First-principles data

- Br1 I1 O2 Y2 (P4mm), point defect Se_{Br}, substitution level 1/4: rVV10 net spin moment of the cell 1 μB
- O1 Sc2 Y2 (P4/mmm), point defect Lu_{Sc} (12-fold site), substitution level 1/12: DFT-LDA density of states within about 0.4 eV of the Fermi level 1.143 states/eV per atom